Calculated properties

clean (110) facet of In<sub>0.5</sub>Ga<sub>0.5</sub>As, etch step *GaBr + HBr(g) → *GaBr-Br + H (on 1 As), where Br is shared with Ga (HBr splitting its H-Br bond; once the site has reacted with 1 HBr), A<sub>cell</sub> = 1.46 nm² by r2SCAN+rVV10 (remark: the alloy is an ordered stand-in; the molecule first splits at other atoms; the saddle covers only a later part of the step) => Ga-Br distance at the transition state (a bond that the reaction forms) 3.06 Å, scissile Br–H bond length in the transition structure 3.18 angstrom